First-principles data

formula & space group & case & theory & remark & result \\
\hline
C1 Ta1 & Fm-3m & random distribution of B on the C sublattice, 2.9 per 100 lattice sites, or 6% of the C sites & GGA-PBEsol & - & theoretical density 14.5 g/cc; volume dilatation referred to a perfect lattice of as many sites (uncertain by no less than 0.5 percentage points) 0.5 % \\
polar orthorhombic HfO$_2$ with Ti substituting for 6.25% of the cations & - & (111) film at -3% biaxial strain, one quasi-random Hf30Ti2O64 cell & r2SCAN+rVV10 & - & calculated density 10.620 g/cc; effective infrared-active mode frequency 325 cm^-1 \\
ZrO$_2$ (polar orthorhombic Pca2₁) doped with Lu on 6.25% of the cation sublattice and charge-balanced by vacancies on 1.56% of O sites & - & (001) film at -2% biaxial strain, one quasi-random Zr30Lu2O63 cell & r2SCAN+rVV10 & - & calculated density 6.393 g/cc; effective infrared-active mode frequency 316 cm^-1 \\
ZrO$_2$ (polar orthorhombic Pca2₁) doped with Gd on 6.25% of the cation sublattice and charge-balanced by vacancies on 1.56% of O sites & - & (111) film at -2% biaxial strain, one quasi-random Zr30Gd2O63 cell & r2SCAN+rVV10 & the polar phase is strongly distorted & calculated density 6.224 g/cc; effective infrared-active mode frequency 270 cm^-1 \\
P42/nmc Hf$_{0.5}$Zr$_{0.5}$O$_2$ containing 6.25 cation% La, 3.12 cation% Si and compensating vacancies on 1.56% of O sites & - & stress-free, one quasi-random Zr15Hf14La2SiO63 cell & r2SCAN+rVV10 & the tetragonal cell is distorted, and is tetragonal only on average & calculated density 7.960 g/cc; effective infrared-active mode frequency 217 cm^-1 \\
Ta$_{50}$Si$_{20}$N$_{30}$, amorphous phase & - & without spin & RPBE on rescaled r2SCAN cells & not checked against measurements; a learned potential made the glass & ρ$_m$ 11.92 g/cc \\
Al2 Cu1 & I4/mcm & O atoms dispersed at random in the lattice interstices, 6.2 per 100 lattice sites & GGA-PBEsol & - & theoretical density 4.50 g/cc; volume dilatation referred to a perfect lattice of as many sites (uncertain by no less than 0.5 percentage points) 2.4 % \\
wurtzite-structure GaN with 33.3% of its cation sites occupied by Gd & - & (0001) film at +2% biaxial strain, one quasi-random Ga32Gd16N48 cell & r2SCAN+rVV10 & - & calculated density 6.845 g/cc; effective frequency of polar phonons polarized perpendicular to c 450 cm^-1; effective frequency of polar phonons polarized along c 371 cm^-1 \\
HfO$_2$ (polar orthorhombic Pca2₁) doped with Yb on 6.25% of the cation sublattice and charge-balanced by vacancies on 1.56% of O sites & - & stress-free, one quasi-random Hf30Yb2O63 cell & r2SCAN+rVV10 & - & calculated density 10.424 g/cc; effective infrared-active mode frequency 307 cm^-1 \\
P42/nmc HfO$_2$ containing 12.5 cation% Y, 6.25 cation% Ce and compensating vacancies on 3.12% of O sites & - & stress-free, one quasi-random Hf26Y4Ce2O62 cell & r2SCAN+rVV10 & the tetragonal cell is distorted, and is tetragonal only on average & calculated density 9.599 g/cc; effective infrared-active mode frequency 202 cm^-1 \\
monoclinic (P21/c) Hf0.5Zr0.5O2 with Ge on 6.25% of the cation sites & - & clamped to the polar phase's (001) plane at -3% biaxial strain, in its own lowest orientation, one quasi-random Hf15Zr15Ge2O64 cell & r2SCAN+rVV10 & - & calculated density 8.116 g/cc; effective infrared-active mode frequency 363 cm^-1 \\
wurtzite Al$_{0.67}$Sc$_{0.33}$N:Mg (18.8% of cation sites) with compensating N vacancies (6.25% of N sites) & - & stress-free, one quasi-random Al23Sc16Mg9N45 cell & r2SCAN+rVV10 & - & calculated density 3.123 g/cc; effective frequency of polar phonons polarized perpendicular to c 576 cm^-1; effective frequency of polar phonons polarized along c 412 cm^-1 \\
monoclinic (P21/c) ZrO2 with Zn on 6.25% of the cation sites and compensating vacancies on 3.12% of the O sites & - & stress-free, one quasi-random Zr30Zn2O62 cell & r2SCAN+rVV10 & - & calculated density 5.725 g/cc; effective infrared-active mode frequency 346 cm^-1 \\
solid Zn(tmeda)(C8H4F3O2S)2 (C8H4F3O2S has SMILES O=C(C=C([O-])C(F)(F)F)c1cccs1) & - & molecular crystal, space group P21/c, 4 formula units per primitive cell & rev-vdW-DF2 & - & calculated density 1.570 g/cc; unit-cell length along the unique axis 15.151 Å; wavenumber of the lowest-lying optical phonon at the Brillouin zone center 14 cm^-1 \\
Mo1 Si2 & I4/mmm & random distribution of Mo on the Si sublattice, 3.2 per 100 lattice sites, or 5% of the Si sites & GGA-PBEsol & - & theoretical density 6.52 g/cc; volume dilatation referred to a perfect lattice of as many sites (uncertain by no less than 0.5 percentage points) 1.4 % \\
solid Sn(C12H26N2) (C12H26N2 has SMILES CC([N-]C(C)(C)C)C(C)[N-]C(C)(C)C) & - & molecular crystal, space group P21/c, 8 formula units per primitive cell & rev-vdW-DF2 & - & calculated density 1.499 g/cc; unit-cell length along the unique axis 6.328 Å \\
monoclinic (P21/c) Hf0.5Zr0.5O2 with Mg on 3.12% of the cation sites, compensating vacancies on 1.56% of the O sites and uncompensated vacancies on 3.12% of the O sites & - & stress-free, one quasi-random Zr16Hf15MgO61 cell & r2SCAN+rVV10 & - & calculated density 7.726 g/cc; effective infrared-active mode frequency 349 cm^-1 \\
(Y, Ta) co-doped monoclinic ZrO$_2$ (P21/c) with 6.25% Y and 6.25% Ta on the cation sites & - & clamped to the polar phase's (001) plane at +2% biaxial strain, in its own lowest orientation, one quasi-random Zr28Y2Ta2O64 cell & r2SCAN+rVV10 & - & calculated density 6.039 g/cc; effective infrared-active mode frequency 343 cm^-1 \\
Ca/O co-substituted wurtzite Al$_{0.75}$Sc$_{0.25}$N (2.08% of cation sites Ca, 2.08% of anion sites O) & - & stress-free, one quasi-random Al35Sc12CaN47O cell & r2SCAN+rVV10 & - & calculated density 3.357 g/cc; effective frequency of polar phonons polarized perpendicular to c 618 cm^-1; effective frequency of polar phonons polarized along c 502 cm^-1 \\
Ni1 Si1 & Pnma & random distribution of Pt on the Ni sublattice, 6.2 per 100 lattice sites, or 12% of the Ni sites & GGA-PBEsol & - & theoretical density 7.05 g/cc; volume dilatation referred to a perfect lattice of as many sites (uncertain by no less than 0.5 percentage points) 3.4 % \\
polar orthorhombic ZrO$_2$ (space group Pca2_1) with 6.25% of the cations replaced by La and 6.25% by Nb & - & (001) film at 0% biaxial strain, one quasi-random Zr28La2Nb2O64 cell & r2SCAN+rVV10 & - & calculated density 6.077 g/cc; effective infrared-active mode frequency 287 cm^-1 \\
P6_3mc GaN & - & (0001) film at -1% biaxial strain & r2SCAN+rVV10 & - & calculated density 6.244 g/cc; effective frequency of polar phonons polarized perpendicular to c 572 cm^-1; effective frequency of polar phonons polarized along c 545 cm^-1 \\
t-phase Hf$_{0.5}$Zr$_{0.5}$O$_2$ (P42/nmc) with 12.5% La (cation-site basis) and 3.12% compensating O vacancies (O-site basis) & - & clamped to the polar phase's (001) plane at 0% biaxial strain, in its own lowest orientation, one quasi-random Hf14Zr14La4O62 cell & r2SCAN+rVV10 & the tetragonal cell is distorted, and is tetragonal only on average & calculated density 7.936 g/cc; effective infrared-active mode frequency 255 cm^-1 \\
Ni1 Si2 & Fm-3m & random distribution of B on the Si sublattice, 12.1 per 100 lattice sites, or 18% of the Si sites & GGA-PBEsol & - & theoretical density 4.99 g/cc; volume dilatation referred to a perfect lattice of as many sites (uncertain by no less than 0.5 percentage points) -7.7 % \\
solid Mo(C5H15N2Si)(NtBu)2Br (C5H15N2Si has SMILES CN(C)[N-][Si](C)(C)C) & - & molecular crystal, space group P21/c, 4 formula units per primitive cell, hypothetical packing copied from the W analogue, an ordered model of a disordered crystal & rev-vdW-DF2 & - & calculated density 1.404 g/cc; unit-cell length along the unique axis 10.228 Å \\
tetragonal (P42/nmc) ZrO2 with N on 3.12% of the anion sites and compensating vacancies on 1.56% of the O sites & - & clamped to the polar phase's (111) plane at 0% biaxial strain, in its own lowest orientation, Zr32O61N2 cell & r2SCAN+rVV10 & - & calculated density 6.052 g/cc; effective infrared-active mode frequency 224 cm^-1 \\
P42/nmc HfO$_2$ containing 3.12 cation% La, 3.12 cation% Gd and compensating vacancies on 1.56% of O sites & - & stress-free, one quasi-random Hf30LaGdO63 cell & r2SCAN+rVV10 & the tetragonal cell is distorted, and is tetragonal only on average & calculated density 10.300 g/cc; effective infrared-active mode frequency 250 cm^-1 \\
P42/nmc tetragonal Hf$_{0.5}$Zr$_{0.5}$O$_2$ containing 6.25% germanium on the metal sites & - & stress-free, one quasi-random Hf15Zr15Ge2O64 cell & r2SCAN+rVV10 & - & calculated density 8.148 g/cc \\
solid Ga(C11H22N3Si2)(Me)2 (C11H22N3Si2 has SMILES C[Si](C)(C)[N-]c1cccc(N[Si](C)(C)C)n1) & - & molecular crystal, space group P21/c, 4 formula units per primitive cell, hypothetical packing copied from the Al analogue & rev-vdW-DF2 & - & calculated density 1.229 g/cc; unit-cell length along the unique axis 13.489 Å \\
Al & Fm-3m & B atoms dispersed at random in the lattice interstices, 2.9 per 100 lattice sites & GGA-PBEsol & - & theoretical density 2.75 g/cc; volume dilatation referred to a perfect lattice of as many sites (uncertain by no less than 0.5 percentage points) 1.8 % \\
t-phase Hf$_{0.5}$Zr$_{0.5}$O$_2$ (P42/nmc) with 12.5% Ga (cation-site basis) and 3.12% compensating O vacancies (O-site basis) & - & stress-free, one quasi-random Hf14Zr14Ga4O62 cell & r2SCAN+rVV10 & the tetragonal cell is distorted, and is tetragonal only on average & calculated density 7.964 g/cc; effective infrared-active mode frequency 254 cm^-1 \\
Ce-doped monoclinic ZrO$_2$ (P21/c) with 9.38% of cation sites substituted & - & stress-free, one quasi-random Zr29Ce3O64 cell & r2SCAN+rVV10 & - & calculated density 5.932 g/cc; effective infrared-active mode frequency 336 cm^-1 \\